Simulation summary

| Crystal | Space group | System | Functional | Remark | Result |
|---|---|---|---|---|---|
| trigonal CsO12Se2Ta3 | P-3m1 | Ta-site W (W(Ta)), Wyckoff position 2d (1/3, 2/3, 0.3) | r2SCAN with HSE06 band edges | - | ZPL for capture of a valence-band hole (initial charge state -2) 3.01 eV; Franck–Condon shift for hole capture at charge -2 1.39 eV; ⟨ħω⟩ (h⁺ capture, initial q = -2) 55 meV; ΔEb (classical, nonradiative hole capture, q = -2) 0.47 eV; luminescence peak if a centre of charge -2 captures a hole radiatively 1.62 eV; emission FWHM at 300 K for hole capture in charge state -2 0.73 eV |
| RbBiCr4O14 | P21/c | interstitial Cr | r2SCAN with HSE06 band edges | further charges may be stable | ZPL position for electron capture by a center of charge +4 1.84 eV; Franck–Condon relaxation energy on electron trapping by the +4 charge state 0.57 eV; mean energy of the phonons coupled to electron capture by a center of charge +4 65 meV; lower bound on the Huang–Rhys factor S for electron capture in charge state +4 8.8; classical energy barrier to non-radiative electron capture by the defect in charge state +4 0.70 eV; PL band maximum ħω_max for radiative capture of a CBM electron in charge state +4 1.27 eV |
| orthorhombic MgO3Se | Pnma | Mg-site Cu (Cu(Mg)) | r2SCAN with HSE06 band edges | - | ZPL for capture of a valence-band hole (initial charge state -1) 2.81 eV; Franck–Condon shift for hole capture at charge -1 0.78 eV; ⟨ħω⟩ (h⁺ capture, initial q = -1) 55 meV; luminescence peak if a centre of charge -1 captures a hole radiatively 2.03 eV; emission FWHM at 300 K for hole capture in charge state -1 0.55 eV |
| orthorhombic Ba2Nb2O7 | Cmc21 | Nb self-interstitial (Nb(i)) | r2SCAN with HSE06 band edges | further charges may be stable | ZPL for capture of a valence-band hole (initial charge state +4) 3.68 eV; Franck–Condon shift for hole capture at charge +4 0.37 eV; ⟨ħω⟩ (h⁺ capture, initial q = +4) 80 meV; luminescence peak if a centre of charge +4 captures a hole radiatively 3.31 eV; emission FWHM at 300 K for hole capture in charge state +4 0.42 eV |
| Sr6ScAl(BO3)6 | R-3 | Gd on Sr's site | r2SCAN with HSE06 band edges | - | ZPL for capture of a valence-band hole (initial charge state 0) 5.69 eV; Franck–Condon shift for hole capture at charge 0 1.90 eV; ⟨ħω⟩ (h⁺ capture, initial q = 0) 85 meV; ΔEb (classical, nonradiative hole capture, q = 0) 1.90 eV; luminescence peak if a centre of charge 0 captures a hole radiatively 3.79 eV; emission FWHM at 300 K for hole capture in charge state 0 0.98 eV |
| monoclinic Nb2O13Se4 | Pc | Nb-site W (W(Nb)), 2a site at (0, 0.0, 0) | r2SCAN with HSE06 band edges | - | ZPL for capture of a valence-band hole (initial charge state -1) 2.52 eV; Franck–Condon shift for hole capture at charge -1 0.66 eV; ⟨ħω⟩ (h⁺ capture, initial q = -1) 79 meV; luminescence peak if a centre of charge -1 captures a hole radiatively 1.86 eV; emission FWHM at 300 K for hole capture in charge state -1 0.56 eV |
| orthorhombic NbO4Sc | Pnc2 | Nb antisite on the Sc site (Nb(Sc)) | r2SCAN with HSE06 band edges | - | ZPL for capture of a valence-band hole (initial charge state +1) 3.88 eV; Franck–Condon shift for hole capture at charge +1 0.60 eV; ⟨ħω⟩ (h⁺ capture, initial q = +1) 86 meV; lower-bound estimate of the Huang–Rhys parameter S for hole trapping in charge state +1 7.0; ΔEb (classical, nonradiative hole capture, q = +1) 4.48 eV; luminescence peak if a centre of charge +1 captures a hole radiatively 3.28 eV |
| orthorhombic NaO8Ta3 | Ibam | Ta-site W (W(Ta)), Wyckoff position 8j (0.24, 0.26, 0) | r2SCAN with HSE06 band edges | - | ZPL for capture of a valence-band hole (initial charge state 0) 3.40 eV; Franck–Condon shift for hole capture at charge 0 0.74 eV; ⟨ħω⟩ (h⁺ capture, initial q = 0) 84 meV; lower-bound estimate of the Huang–Rhys parameter S for hole trapping in charge state 0 8.8; ΔEb (classical, nonradiative hole capture, q = 0) 2.38 eV; luminescence peak if a centre of charge 0 captures a hole radiatively 2.66 eV |
| InP | - | In-site Fe (Fe(In)) | HSE06 | - | ZPL position for electron capture by a center of charge 0 0.84 eV; Franck–Condon relaxation energy on electron trapping by the 0 charge state 0.15 eV; mean energy of the phonons coupled to electron capture by a center of charge 0 32 meV; PL band maximum ħω_max for radiative capture of a CBM electron in charge state 0 0.69 eV; PL FWHM (300 K, electron capture, initial charge 0) 0.22 eV |
| orthorhombic O3W | Pbcn | vacancy on the W sublattice (V(W)) | r2SCAN with HSE06 band edges | further charges may be stable | ZPL for capture of a valence-band hole (initial charge state +1) 1.50 eV |
| ferroelectric LiNbO3 | - | Nb antisite on the Li site (Nb(Li)) | r2SCAN with HSE06 band edges | further charges may be stable | ZPL for capture of a valence-band hole (initial charge state +3) 3.94 eV; Franck–Condon shift for hole capture at charge +3 0.78 eV; ⟨ħω⟩ (h⁺ capture, initial q = +3) 77 meV; lower-bound estimate of the Huang–Rhys parameter S for hole trapping in charge state +3 10.1; ΔEb (classical, nonradiative hole capture, q = +3) 3.17 eV; luminescence peak if a centre of charge +3 captures a hole radiatively 3.16 eV |
| zinc blende Ge0.5Si0.5 | - | Si-site Au (Au(Si)) | HSE06 | further charges may be stable | ZPL for capture of a valence-band hole (initial charge state -1) 0.58 eV; Franck–Condon shift for hole capture at charge -1 0.12 eV; ⟨ħω⟩ (h⁺ capture, initial q = -1) 29 meV; luminescence peak if a centre of charge -1 captures a hole radiatively 0.45 eV; emission FWHM at 300 K for hole capture in charge state -1 0.20 eV |
| Lu2WO6 | P2/c | W on Lu's site, site 4g at 0.3 0.32 0.92 | r2SCAN with HSE06 band edges | further charges may be stable | ZPL for capture of a valence-band hole (initial charge state +2) 3.34 eV; Franck–Condon shift for hole capture at charge +2 0.96 eV; ⟨ħω⟩ (h⁺ capture, initial q = +2) 72 meV; lower-bound estimate of the Huang–Rhys parameter S for hole trapping in charge state +2 13.4; ΔEb (classical, nonradiative hole capture, q = +2) 1.47 eV; luminescence peak if a centre of charge +2 captures a hole radiatively 2.38 eV |
| ilmenite-type CaO3Sn | - | O-site N (N(O)) | r2SCAN with HSE06 band edges | - | ZPL for capture of a valence-band hole (initial charge state -1) 2.75 eV; Franck–Condon shift for hole capture at charge -1 0.93 eV; ⟨ħω⟩ (h⁺ capture, initial q = -1) 54 meV; lower-bound estimate of the Huang–Rhys parameter S for hole trapping in charge state -1 17.3; ΔEb (classical, nonradiative hole capture, q = -1) 0.89 eV; luminescence peak if a centre of charge -1 captures a hole radiatively 1.81 eV |
| alpha-MgO4S | - | Mg-site vanadium | r2SCAN with HSE06 band edges | - | ZPL position for electron capture by a center of charge +1 4.51 eV; Franck–Condon relaxation energy on electron trapping by the +1 charge state 1.14 eV; mean energy of the phonons coupled to electron capture by a center of charge +1 101 meV; lower bound on the Huang–Rhys factor S for electron capture in charge state +1 11.2; classical energy barrier to non-radiative electron capture by the defect in charge state +1 2.51 eV; PL band maximum ħω_max for radiative capture of a CBM electron in charge state +1 3.37 eV |
| rhombohedral O6Pb2TiZr | R3m | Ti-site W (W(Ti)) | r2SCAN with HSE06 band edges | - | ZPL for capture of a valence-band hole (initial charge state +1) 3.08 eV; Franck–Condon shift for hole capture at charge +1 0.79 eV; ⟨ħω⟩ (h⁺ capture, initial q = +1) 83 meV; luminescence peak if a centre of charge +1 captures a hole radiatively 2.29 eV; emission FWHM at 300 K for hole capture in charge state +1 0.63 eV |